Computed values

[DFT (r2SCAN)] Sc4NbOs4Rh (space group #83): compression modulus = 189 GPa
[r²SCAN+D4] GeSe2S8O18F6 (space group #2): compression modulus = 11 GPa
[r²SCAN+rVV10] luzonite-type In3GaAs4 (space group P-43m): compression modulus = 63 GPa
[DFT (r2SCAN)] LaSeS (space group #14): compression modulus = 70 GPa
[DFT (r2SCAN)] Ca3ZnAl6O13 (space group #160): compression modulus = 105 GPa
[DFT (r2SCAN)] CrRh3O6 (space group #146): compression modulus = 247 GPa
[DFT (r2SCAN)] AgZn2GaO4 (space group I-42m): compression modulus = 135 GPa
[DFT (r2SCAN)] LiAlSi7As2 (space group #156): compression modulus = 65 GPa